Simulation summary

1. diffusive transport of ruthenium along the Rh(111)/TiN(111) coincidence interface (TiN terminated by N), 16:13 surface unit cells, twist angle 13.9°, in-plane strain in TiN of -0.4% and -0.4%: DFT (r2SCAN) (remark: this method missed its lab check; an idealized interface) migration barrier of the pair of substitutional Ru and a vacancy on Rh sites (along [-101]) 1.98 eV, migration barrier of the pair of substitutional Ru and a vacancy on Rh sites (along [1-21]) 1.98 eV